{"compound": "hydroxylated wurtzite ZnO(10-10) slab with surface densities of 3.0 terminal OH, 3.0 bridging OH and 3.0 H2O per nm²", "system": "C atom (in C5HF6O2; bonded to O and 2 C; one of 2 alike) of reacted hexafluoroacetylacetone (enol) (split into C5HF6O2 (on Zn) and H (on O)), adsorbate coverage of 0.75 per nm²", "method": "r2SCAN+rVV10", "remark": "other products may be lower", "C-O bond distance [Å]": 1.26, "d_min(C–C) [Å]": 1.39, "maximum C–C bond length [Å]": 1.54, "Δz above the uppermost heavy atom of the adsorbate-free surface [Å]": 1.4}